H-doped (21-31) twin boundary in hcp Ru, interstitial dopant, areal concentration 3.21×10¹⁸ m⁻² by r2SCAN + Landauer transport (remark: this method missed its lab check on pure metals' clean boundaries; may not be converged) → specific resistance added to the clean boundary's 0.004 fΩ m², specific resistance 0.772 fΩ m², mean electron reflection probability 53.9 %, Landauer conductance per area 0.6984 ×10¹⁵ S/m²
Sn at the Σ3 (112)[1-10] symmetric tilt grain boundary (coherent twin) in bcc Mo, substituting for Mo, 8.22 solute atoms per nm² by LAK + Landauer transport (remark: the same calculation in r2SCAN missed its lab check on pure metals' clean boundaries; the solute changed the boundary's structure; may not be converged) → specific resistance added to the clean boundary's 0.578 fΩ m², specific resistance 1.25 fΩ m², mean electron reflection probability 59.1 %, Landauer conductance per area 0.4712 ×10¹⁵ S/m²